Calculated properties

According to r²SCAN, a zircon-type thorium orthogermanate(110) slab (12.8 Å thick layer) has an E_vac − E_VBM of 7.33 eV.